Simulation summary

| formula | case | theory | remark | ΔE_HOMO relative to the polar Pca2_1 phase, aligned at the anions [eV] | lowest unoccupied level relative to that of the polar Pca21 phase, aligned at the anions [eV] |
|---|---|---|---|---|---|
| (Ga, Ta) co-doped monoclinic ZrO2 (P21/c) with 3.12% Ga and 3.12% Ta on the cation sites | stress-free, one quasi-random Zr30GaTaO64 cell | HSE06 on r2SCAN+rVV10 geometries | not checked against measurements | 0.00 | -0.13 |
| Sc-Ta co-doped Pbcn HfO2 (6.25 cat.% Sc, 6.25 cat.% Ta) | stress-free, one quasi-random Hf28Sc2Ta2O64 cell | HSE06 on r2SCAN+rVV10 geometries | not checked against measurements | -0.37 | 0.14 |
| 6.25 cat.% La-doped tetragonal (P42/nmc) HfO2 with charge-compensating vacancies on 1.56% of the oxygen sites and the dopants filling consecutive cation planes perpendicular to the c axis of the polar phase | stress-free, Hf30La2O63 cell | HSE06 on r2SCAN+rVV10 geometries | not checked against measurements; the tetragonal cell is distorted, and is tetragonal only on average | -0.07 | 1.02 |
| monoclinic P21/c HfO2 with 18.8% cation-site Yb doping and 4.69% of O sites vacant for charge compensation | stress-free, one quasi-random Hf26Yb6O61 cell | HSE06 on r2SCAN+rVV10 geometries | not checked against measurements; the polar phase is strongly distorted; a more distorted form of the stress-free polar phase is lower; 4f levels left out | -0.01 | -0.37 |
| antipolar orthorhombic (Pbca) Hf0.5Zr0.5O2 with In on 12.5% of the cation sites and compensating vacancies on 3.12% of the O sites | stress-free, one quasi-random Hf14Zr14In4O62 cell | HSE06 on r2SCAN+rVV10 geometries | not checked against measurements | -0.13 | 0.32 |
| tetragonal (P42/nmc) ZrO2 with Gd on 6.25% of the cation sites, Si on 3.12% of the cation sites and compensating vacancies on 1.56% of the O sites | stress-free, one quasi-random Zr29Gd2SiO63 cell | HSE06 on r2SCAN+rVV10 geometries | not checked against measurements; 4f levels left out | -0.15 | 0.29 |
| monoclinic (P21/c) Hf0.5Zr0.5O2 with Y on 6.25% of the cation sites and compensating vacancies on 1.56% of the O sites | stress-free, one quasi-random Hf15Zr15Y2O63 cell | HSE06 on r2SCAN+rVV10 geometries | not checked against measurements | 0.06 | 0.40 |
| monoclinic (P21/c) ZrO2 with La on 12.5% of the cation sites and Ta on 12.5% of the cation sites | stress-free, one quasi-random Zr24La4Ta4O64 cell | HSE06 on r2SCAN+rVV10 geometries | not checked against measurements; the polar phase is strongly distorted | 0.14 | -0.29 |
| monoclinic (P21/c) HfO2 with Sc on 6.25% of the cation sites and Nb on 6.25% of the cation sites | stress-free, one quasi-random Hf28Sc2Nb2O64 cell | HSE06 on r2SCAN+rVV10 geometries | not checked against measurements | 0.03 | -0.07 |
| yttrium–titanium co-doped tetragonal Hf0.5Zr0.5O2 (P42/nmc), on 12.5% and 6.25% of cation sites respectively, with 3.12% of O sites vacant as compensation | stress-free, one quasi-random Hf13Zr13Y4Ti2O62 cell | HSE06 on r2SCAN+rVV10 geometries | not checked against measurements; the tetragonal cell is distorted, and is tetragonal only on average | -0.14 | 0.37 |
| monoclinic ZrO2 (P21/c) with 6.25% of its metal sites occupied by Sn and 3.12% of its O sites empty, the vacancies being uncompensated | stress-free, one quasi-random Zr30Sn2O62 cell | HSE06 on r2SCAN+rVV10 geometries | not checked against measurements | 0.11 | 0.16 |
| tetragonal ZrO2 in P42/nmc with Mo at 12.5% of the cation sites and cation vacancies at 6.25% of the cation sites for charge neutrality | stress-free, one quasi-random Zr26Mo4O64 cell | HSE06 on r2SCAN+rVV10 geometries | not checked against measurements; the tetragonal cell is distorted, and is tetragonal only on average | -0.11 | -0.04 |